Computed values

GeHfO7Sc2 (Cm), -1% biaxial strain in the (001) plane
functional: revTPSS
total energy per atom referenced to zero strain: 1.946 meV/atom
mean in-plane stress (negative in compression): -1.938 GPa

AlInN4Sc2 (P4/mmm), -1.5% uniaxial strain along [001], other dimensions held
functional: DFT (PBEsol)
total energy per atom referenced to zero strain: 2.931 meV/atom
uniaxial stress (tension positive): -5.575 GPa

CNbTa (P2/m), -1% biaxial strain in the (001) plane
functional: PET-OMat-S (machine-learned potential)
total energy per atom referenced to zero strain: 3.868 meV/atom
mean in-plane stress (negative in compression): -4.410 GPa

zirconium(IV) oxide (ZrO2) (P4_2/nmc), -0.75% biaxial strain in the (110) plane
functional: PET-OMAD-S (machine-learned potential)
total energy per atom referenced to zero strain: 1.537 meV/atom
mean in-plane stress (negative in compression): -3.084 GPa

FeNiSi2 (P21), -4.5% biaxial strain in the (001) plane
functional: DFT (PBE)
total energy per atom referenced to zero strain: 59.24 meV/atom
mean in-plane stress (negative in compression): -19.78 GPa

3C-germanium carbide, +1% biaxial strain in the (001) plane
functional: GFN1-xTB (tight binding)
total energy per atom referenced to zero strain: 2.203 meV/atom
mean in-plane stress (negative in compression): 2.806 GPa

boron nitride (BN) (P-6m2), +2% biaxial strain in the (0001) plane, other dimensions held
functional: r²SCAN+rVV10
total energy per atom referenced to zero strain: 23.24 meV/atom
mean in-plane stress (negative in compression): 20.76 GPa

YbScSi2 (Amm2), +1.5% biaxial strain in the (100) plane
functional: MACE-MPA-0 (machine-learned potential)
total energy per atom referenced to zero strain: 3.949 meV/atom
mean in-plane stress (negative in compression): 2.023 GPa

1T-hafnium(IV) selenide (P-3m1), -1.5% biaxial strain in the (0001) plane
functional: CHGNet 0.3.0+D3(BJ) (machine-learned potential)
total energy per atom referenced to zero strain: 2.188 meV/atom
mean in-plane stress (negative in compression): -0.946 GPa

ordered In1.5Ga0.5O3 (R3), +2% biaxial strain in the (0001) plane
functional: MACE-MPA-0 (machine-learned potential)
total energy per atom referenced to zero strain: 9.509 meV/atom
mean in-plane stress (negative in compression): 6.095 GPa

Mo4S3Se3Te2 (P3m1), +0.8% biaxial strain in the (0001) plane
functional: PBE+D3(BJ)
total energy per atom referenced to zero strain: 1.562 meV/atom
mean in-plane stress (negative in compression): 1.754 GPa

W3GeSi5 (Cm), -1% biaxial strain in the (010) plane
functional: PET-OMat-S (machine-learned potential)
total energy per atom referenced to zero strain: 4.441 meV/atom
mean in-plane stress (negative in compression): -5.323 GPa

Co5Pd3 (C2/m), -4.5% uniaxial strain along [010], other dimensions held
functional: DFT (PBEsol)
remark: doubtful
total energy per atom referenced to zero strain: 34.93 meV/atom

As2Ga2Sr (P2_1/c), -1% biaxial strain in the (001) plane
functional: MACE-MPA-0 (machine-learned potential)
total energy per atom referenced to zero strain: 0.902 meV/atom
mean in-plane stress (negative in compression): -0.578 GPa

AlInN8Y6 (C2/m), +1.5% uniaxial strain along [100]
functional: PET-OMAD-S (machine-learned potential)
total energy per atom referenced to zero strain: 2.567 meV/atom
uniaxial stress (tension positive): 4.143 GPa

AlB2P2As (Imm2), -3% uniaxial strain along [010], other dimensions held
functional: DFT (PBEsol)
total energy per atom referenced to zero strain: 11.07 meV/atom
uniaxial stress (tension positive): -8.070 GPa

LiScTe4 (P2_1/c), +0.75% shear strain between [010] and [001]
functional: DFT-LDA
total energy per atom referenced to zero strain: 0.061 meV/atom
shearing stress (τ): 0.109 GPa

M'-yttrium orthotantalate, -1.5% biaxial strain in the (100) plane
functional: MACE-MPA-0 (machine-learned potential)
total energy per atom referenced to zero strain: 4.357 meV/atom
mean in-plane stress (negative in compression): -3.767 GPa

InScSe3 (I-4m2), +3% biaxial strain in the (001) plane, other dimensions held
functional: DFT (PBEsol)
total energy per atom referenced to zero strain: 16.45 meV/atom
mean in-plane stress (negative in compression): 3.304 GPa

As3GaIn3Sb (Pm), -2.25% biaxial strain in the (001) plane
functional: WC
total energy per atom referenced to zero strain: 10.08 meV/atom
mean in-plane stress (negative in compression): -2.379 GPa

GeO8Si2Sn (Cmmm), +0.8% biaxial strain in the (001) plane
functional: rigid-ion Morse (force field)
total energy per atom referenced to zero strain: 1.830 meV/atom
mean in-plane stress (negative in compression): 3.816 GPa

Pb3Ti2SnO9 (P4mm), +1.5% biaxial strain in the (001) plane, other dimensions held
functional: r2SCAN meta-GGA
remark: doubtful: it includes the strain energy of another functional's geometry
total energy per atom referenced to zero strain: 5.169 meV/atom

vacancy-ordered double perovskite rubidium hexachlorostannate(IV), +3% uniaxial strain along [110]
functional: MACE-MPA-0 (machine-learned potential)
total energy per atom referenced to zero strain: 0.936 meV/atom
uniaxial stress (tension positive): 0.304 GPa

Co8Ta3Ti (P3m1), -0.75% uniaxial strain along [0001]
functional: EAM (force field)
total energy per atom referenced to zero strain: 0.495 meV/atom
uniaxial stress (tension positive): -1.586 GPa